We ran PBEsol on Mg9STe8 (space group Cm) (closely spaced dopants) and found that its theoretical widest gap near the Fermi level is 2.184 eV and its theoretical gap between filled and empty levels is 2.184 eV.

When Cl substituting for S in CdZn3SeSTe2 (space group Cm) (1 in 4) is calculated with PBEsol, the theoretical widest gap near the Fermi level is 0.620 eV and the theoretical gap between filled and empty levels is 0.000 eV.

We ran RPBE on neutral C on the Si site (C_Si) (site 1 of 3) in C2SiSn (space group P3m1) (36 atoms/cell) and found that its theoretical widest gap near the Fermi level is 1.029 eV and its theoretical gap between filled and empty levels is 1.029 eV.

We ran HSE06@PBE on Ga at the Al position (Ga_Al) (site 2 of 4) in InAl2N3 (indium aluminum nitride) (space group P3m1) (sublattice concentration 1/12) and found that its theoretical widest gap near the Fermi level is 1.717 eV and its theoretical gap between filled and empty levels is 1.717 eV.

We ran LDA on Ge substituting for Ga in Sc2InGaO6 (space group R3) (1 in 4) and found that its theoretical widest gap near the Fermi level is 3.067 eV and its theoretical gap between filled and empty levels is 0.000 eV.

We ran PBE on MgV2O6 (space group C2/m) and found that its theoretical widest gap near the Fermi level is 2.404 eV and its theoretical gap between filled and empty levels is 2.404 eV.

When zinc-blende CdTe (space group F-43m) is calculated with HSE06, the theoretical widest gap near the Fermi level is 1.616 eV and the theoretical gap between filled and empty levels is 1.616 eV. As measured, it has a band gap of 1.47 eV (300 K).

When Ga3Al5N8 (gallium aluminum nitride) (space group P3m1) is calculated with PBEsol, the theoretical widest gap near the Fermi level is 3.050 eV and the theoretical gap between filled and empty levels is 3.050 eV.

We ran HSE06@PBE on Al2AsP (space group P-4m2) and found that its theoretical widest gap near the Fermi level is 1.913 eV and its theoretical gap between filled and empty levels is 1.913 eV.

We ran r2SCAN on Si15Sb (space group F-43m) and found that its theoretical widest gap near the Fermi level is 0.401 eV and its theoretical gap between filled and empty levels is 0.000 eV.

We ran r2SCAN on GaVSe4 (space group I-4) and found that its theoretical widest gap near the Fermi level is 0.246 eV and its theoretical gap between filled and empty levels is 0.246 eV.

When neutral Zr on the Hf site (Zr_Hf) in Hf2ZrSe6 (hafnium zirconium selenide) (space group C2/m) (27 atoms/cell) is calculated with HSE06@PBE, the theoretical widest gap near the Fermi level is 1.215 eV and the theoretical gap between filled and empty levels is 1.215 eV.

When WMo3S8 (tungsten molybdenum sulfide) (space group P1) is calculated with HSE06, the theoretical widest gap near the Fermi level is 1.333 eV and the theoretical gap between filled and empty levels is 1.333 eV.

When Hf at the Ta position (Hf_Ta) in Li2O6SbTa (space group R3) (sublattice concentration 1/4) is calculated with mBJ, the theoretical widest gap near the Fermi level is 4.170 eV and the theoretical gap between filled and empty levels is 0.000 eV.

We ran PBEsol on Ge5Si3 (space group P3m1) and found that its theoretical widest gap near the Fermi level is 0.326 eV and its theoretical gap between filled and empty levels is 0.326 eV.

We ran PBEsol+D3(BJ) on AsB3BiSb (space group P3m1) (remark: doubtful) and found that its theoretical widest gap near the Fermi level is 0.496 eV and its theoretical gap between filled and empty levels is 0.496 eV.